[r2SCAN meta-GGA] In4AlP4Sb (space group Imm2), neutral Al interstitial, 30-atom cell: maximum change in position of a host atom = 0.392 Å
[r2SCAN meta-GGA] Sn2Ge2Si3 (space group Cm), neutral Sn vacancy (next to 3 Si and 1 Sn), 42-atom cell: maximum change in position of a host atom = 2.549 Å
[r2SCAN meta-GGA] barium lanthanum telluride BaLaTe2 (space group P6_3/mmc), neutral La_i, cell size N_atoms = 32: maximum change in position of a host atom = 0.533 Å
[r2SCAN meta-GGA] barium copper oxide BaCuO2 (space group P3_121), neutral O_i, cell size N_atoms = 36: maximum change in position of a host atom = 0.214 Å
[r2SCAN meta-GGA] Al2In3N3As2 (space group Cm), neutral F_i, cell size N_atoms = 30: maximum change in position of a host atom = 0.265 Å
[r2SCAN meta-GGA] MoTaCN (space group P3m1), neutral N_i, cell size N_atoms = 32: maximum change in position of a host atom = 0.468 Å
[r2SCAN meta-GGA] ZnY6Te3S2 (space group C2/m), neutral Te_i, cell size N_atoms = 36 (remark: doubtful: a label or description may not fit the structure that was computed): maximum change in position of a host atom = 3.995 Å
[r2SCAN meta-GGA] zirconium iridium nickel silicide Zr2IrNi3Si4 (space group P-4m2), neutral H_i, cell size N_atoms = 40: maximum change in position of a host atom = 0.122 Å